C (Fmmm) was studied in r2SCAN+rVV10, where its monolayer strain on release from the crystal equals 0.0 %, its interlayer distance in the bulk crystal equals 3.37 Å and its shortest interatomic distance between layers equals 3.44 Å.
Ga2TiF6 (P-3m1) was studied in r2SCAN+U+rVV10, where its monolayer strain on release from the crystal equals 0.7 %, its interlayer distance in the bulk crystal equals 5.97 Å and its shortest interatomic distance between layers equals 3.27 Å.
V2CS2 (P-3m1) was studied in r2SCAN+rVV10, where its monolayer strain on release from the crystal equals 0.0 %, its interlayer distance in the bulk crystal equals 8.41 Å and its shortest interatomic distance between layers equals 3.58 Å.
Within r2SCAN+rVV10, Mg3Si2O5(OH)4 (P31m) is found to have a monolayer strain on release from the crystal of 0.3 %, an interlayer distance in the bulk crystal of 7.22 Å and a shortest interatomic distance between layers of 2.06 Å.
Co2TaTe2 (Pnma) was studied in r2SCAN+rVV10, where its monolayer strain on release from the crystal equals 0.0 %, its interlayer distance in the bulk crystal equals 9.10 Å and its shortest interatomic distance between layers equals 4.02 Å.
In2Te3 (R-3m) was studied in r2SCAN+rVV10, where its monolayer strain on release from the crystal equals -1.1 %, its interlayer distance in the bulk crystal equals 9.82 Å and its shortest interatomic distance between layers equals 3.82 Å.
Co2RhTa4Se12 (C2/m) was studied in r2SCAN+rVV10, where its monolayer strain on release from the crystal equals -0.2 %, its interlayer distance in the bulk crystal equals 6.60 Å and its shortest interatomic distance between layers equals 3.53 Å.
Within r2SCAN+rVV10, NbWS4 (Pm) is found to have a monolayer strain on release from the crystal of 0.0 %, an interlayer distance in the bulk crystal of 6.07 Å and a shortest interatomic distance between layers of 3.50 Å.
Within r2SCAN+rVV10, Mo(PO4)2 (P-3m1) is found to have a monolayer strain on release from the crystal of 0.0 %, an interlayer distance in the bulk crystal of 5.65 Å and a shortest interatomic distance between layers of 2.91 Å.
Within r2SCAN+rVV10, GeNb3Te6 (Pnma) is found to have a monolayer strain on release from the crystal of 0.0 %, an interlayer distance in the bulk crystal of 7.07 Å and a shortest interatomic distance between layers of 3.86 Å.
NiAlTe (R3m) was studied in r2SCAN+rVV10, where its monolayer strain on release from the crystal equals -0.2 %, its interlayer distance in the bulk crystal equals 8.36 Å and its shortest interatomic distance between layers equals 3.96 Å.
AgMnP2S6 (C2) was studied in r2SCAN+rVV10, where its monolayer strain on release from the crystal equals 0.0 %, its interlayer distance in the bulk crystal equals 6.50 Å and its shortest interatomic distance between layers equals 3.70 Å.
Within r2SCAN+rVV10, BiAsTeSe2 (R3m) is found to have a monolayer strain on release from the crystal of -0.4 %, an interlayer distance in the bulk crystal of 9.78 Å and a shortest interatomic distance between layers of 3.78 Å.
Bi3Te4 (R-3m) was studied in r2SCAN+rVV10, where its monolayer strain on release from the crystal equals -0.9 %, its interlayer distance in the bulk crystal equals 13.22 Å and its shortest interatomic distance between layers equals 3.75 Å.
Within r2SCAN+rVV10, ZnCl2 (P42/nmc) is found to have a monolayer strain on release from the crystal of -0.7 %, an interlayer distance in the bulk crystal of 5.28 Å and a shortest interatomic distance between layers of 3.65 Å.
TaNbCSe2 (P3m1) was studied in r2SCAN+rVV10, where its monolayer strain on release from the crystal equals 0.0 %, its interlayer distance in the bulk crystal equals 9.07 Å and its shortest interatomic distance between layers equals 3.73 Å.
Within r2SCAN+rVV10, ScSbSe3 (R3m) is found to have a monolayer strain on release from the crystal of 0.3 %, an interlayer distance in the bulk crystal of 9.50 Å and a shortest interatomic distance between layers of 3.70 Å.
NiSe (R-3m) was studied in r2SCAN+rVV10, where its monolayer strain on release from the crystal equals 0.2 %, its interlayer distance in the bulk crystal equals 6.07 Å and its shortest interatomic distance between layers equals 3.54 Å.
Ta2WSeS5 (Cm) was studied in r2SCAN+rVV10, where its monolayer strain on release from the crystal equals 0.0 %, its interlayer distance in the bulk crystal equals 6.18 Å and its shortest interatomic distance between layers equals 3.50 Å.
Within r2SCAN+rVV10, Zr2SeS3 (Pmn2_1) is found to have a monolayer strain on release from the crystal of 0.0 %, an interlayer distance in the bulk crystal of 6.04 Å and a shortest interatomic distance between layers of 3.68 Å.
TiSe (P2_1/m) was studied in r2SCAN+rVV10, where its monolayer strain on release from the crystal equals 0.0 %, its interlayer distance in the bulk crystal equals 6.43 Å and its shortest interatomic distance between layers equals 3.66 Å.
Ni5SnSe2 (I4/mmm) was studied in r2SCAN+rVV10, where its monolayer strain on release from the crystal equals 0.0 %, its interlayer distance in the bulk crystal equals 9.07 Å and its shortest interatomic distance between layers equals 3.63 Å.
Within r2SCAN+rVV10, Ba4Pd (I4/mmm) is found to have a monolayer strain on release from the crystal of -4.1 %, an interlayer distance in the bulk crystal of 6.54 Å and a shortest interatomic distance between layers of 4.52 Å.
Within r2SCAN+rVV10, Ni5GeS2 (I4/mmm) is found to have a monolayer strain on release from the crystal of 0.0 %, an interlayer distance in the bulk crystal of 8.56 Å and a shortest interatomic distance between layers of 3.50 Å.
MgGa2H2F6 (P-3m1) was studied in r2SCAN+rVV10, where its monolayer strain on release from the crystal equals -0.4 %, its interlayer distance in the bulk crystal equals 5.75 Å and its shortest interatomic distance between layers equals 3.02 Å.
AgSn2Te4 (R-3m) was studied in r2SCAN+rVV10, where its monolayer strain on release from the crystal equals -0.5 %, its interlayer distance in the bulk crystal equals 13.47 Å and its shortest interatomic distance between layers equals 3.92 Å.
Within r2SCAN+rVV10, Mg2Ga2S5 (P-3m1) is found to have a monolayer strain on release from the crystal of 0.0 %, an interlayer distance in the bulk crystal of 15.21 Å and a shortest interatomic distance between layers of 3.82 Å.
Within r2SCAN+rVV10, YBiSe3 (R3m) is found to have a monolayer strain on release from the crystal of 0.2 %, an interlayer distance in the bulk crystal of 9.68 Å and a shortest interatomic distance between layers of 3.76 Å.
Ti2CBi (Pmmn) was studied in r2SCAN+rVV10, where its monolayer strain on release from the crystal equals 0.0 %, its interlayer distance in the bulk crystal equals 10.63 Å and its shortest interatomic distance between layers equals 4.09 Å.
Ba8Rh3Au (R-3m) was studied in r2SCAN+rVV10, where its monolayer strain on release from the crystal equals -0.4 %, its interlayer distance in the bulk crystal equals 7.08 Å and its shortest interatomic distance between layers equals 4.57 Å.
Sr2PdZn (R3m) was studied in r2SCAN+rVV10, where its monolayer strain on release from the crystal equals 0.6 %, its interlayer distance in the bulk crystal equals 7.80 Å and its shortest interatomic distance between layers equals 4.52 Å.
La3N2 (P-3m1) was studied in r2SCAN+rVV10, where its monolayer strain on release from the crystal equals -0.5 %, its interlayer distance in the bulk crystal equals 9.62 Å and its shortest interatomic distance between layers equals 4.37 Å.